aqueous binding of C2H2O2S²⁻ to [Ni(H2O)6]²⁺ yielding [Ni(C2H2O2S)(H2O)4] + 2 H2O, ligand, in any protonation state: thioglycolate by PBE0-D3(BJ)/SMD//B3LYP-D4 with 12 explicit outer waters (remark: the same calculation in ωB97M-V/SMD missed its lab check; the method's mean absolute error on like measurements is 2.2 log units) -> log K for binding at 25 °C 9.1
one H trapped in an O vacancy in amorphous InGaZnO4, total charge 0, r(H–Ga) = 1.59 Å, r(H–Zn) = 1.88 Å, r(H···O) = 2.64 Å to the nearest O by r2SCAN (remark: a learned potential made the glass) -> QB(H) -0.43 e
F-Si(100) surface (2×1, 1 F on each dimer atom), etch step F2(g) → F (on a further Si) + F (on the site's neighbour Si and the site's own Si), with the surface's Si-Si (the named bond) parted (the first reaction of F2 near the Si-Si back bond of (*Ge)(*Si)(*SiF)SiF; Ge in place of one of the site's Si neighbours), simulation box with 1.18 nm² in-plane area by r²SCAN+rVV10 (remark: this method missed its lab check on barriers; another bond may react more easily; no saddle was found) -> forward barrier from the starting geometry of the path 0.00 eV
reaction of H2O2 with In(OH)2(AsH2)(H2O) in water to give H2O and In(OH)2(OAsH2)(H2O), pure water as a continuum only, non-dissociated solutes at 1 mol/L by PBE0-D3(BJ)/SMD//B3LYP-D4 (remark: checked against only a few measurements) -> free energy of reaction ΔGr (T = 25 °C) -246.2 kJ/mol
cubic diamond (C), complex of substitutional aluminum and a monovacancy (Al_C–V_C), ground-state structure at each charge state q by HSE06 -> acceptor ionization energy (-1/0) 1.35 eV, pressure coefficient of the (0/-1) transition level relative to the valence band maximum 0 meV/GPa, rate of change with pressure of EC − ET for the (0/-1) level 6 meV/GPa
amorphous SiO2 with 4.1 OH per nm², MoCl5 adsorbed on a full inhibitor layer of butyl(dimethylamino)dimethylsilane (bound by SiMe2(nBu)(NMe2) + H* → SiC6H15* + C2H7N; 2.1 per nm²), less one molecule per cell,, 1.45 nm² cell, gas at 10 Pa by transition-state theory on optB88-vdW//r²SCAN+rVV10 (remark: not checked against measurements; one patch of a glass that a learned potential made; the slab has a lower form; with estimated vibrations) -> log10 of the equilibrium fractional coverage by the intact molecule at 400 °C, ignoring reactions -6.7
clean Si(001)-2×1, with its top layer of Ge, reaction S (adatom) + Ge (top layer) → S (top layer) + Ge (adatom) (an adatom's exchange into the top layer), 2.36 nm² cell by transition-state theory on RPBE//r²SCAN+rVV10 (remark: not checked against measurements; a spin crossing wasn't calculated; its electronic state is in doubt) -> log10[k(400 °C)/s⁻¹] 6.4, log10[k(600 °C)/s⁻¹] 8.0, log10[k(800 °C)/s⁻¹] 9.0, log10[k(1000 °C)/s⁻¹] 9.6
polar orthorhombic (Pca2_1) ZrO2, Ce on 12.5% of cation sites, dopants filling adjacent cation planes in turn, planes normal to the polar phase's c axis, fully relaxed Zr28Ce4O64 supercell, single-domain, x_1 along the long axis and x_3 along P, with P referenced to fluorite by r²SCAN+rVV10 (remark: not checked against measurements) -> piezoelectric coefficient d33 -3.2 pm/V, piezoelectric coefficient d31 -1.5 pm/V, piezoelectric coefficient d32 -3.9 pm/V, piezoelectric coefficient d15 -1.8 pm/V, piezoelectric coefficient d24 8.6 pm/V, effective thin-film piezoelectric constant d33,f, clamped in plane, along c -5.05 pm/V